one NO molecule on free-standing monolayer h-BN with a triangular nine-atom hole (six B and three N) whose 9 rim atoms each carry one H (at the transition state for passing through) was studied in r2SCAN+rVV10, where its N-O bond length in the molecule equals 1.160 Å, its aperture widening (avg. in-plane shift of nearest atoms away from guest) equals 0.05 Å, its greatest distance by which a membrane atom is displaced equals 0.36 Å, its distortion energy of the sheet equals 0.05 eV and its total magnetic moment equals 1 Bohr magnetons.